Compound  Case  Method  Remark  Absolute value of the vacuum-level discontinuity across the film [eV]
M-phase (P21/c) HfO2 (-101) film with 8 layers of metal ions and vacuum on both sides  HF adsorbed on both faces, 1 per 35 Å² on each  PBEsol on r²SCAN+rVV10 geometries  not checked against measurements; sensitive to the arrangement of H  0.01
a free-standing (111) film of 5 cation layers cut from cubic P-43m ZrO2  with 1 HF taken up on each face per 45 Å² cell  PBEsol on r²SCAN+rVV10 geometries  not checked against measurements; the film left that phase as it relaxed, and what it became depends on the search; sensitive to the arrangement of H  0.01
vacuum-separated Hf0.5Zr0.5O2 (101) slab containing 5 cation planes and constructed from the tetragonal structure (space group P42/nmc)  indices based on a 3.6 × 3.6 × 5.2 Å unit cell, layered Hf/Zr ordering, 4 adsorbed HF per face, 45 Å² surface cell  LDA on r²SCAN+rVV10 geometries  not checked against measurements; it may have no barrier to the lower form; sensitive to the arrangement of H; only metastable  0.03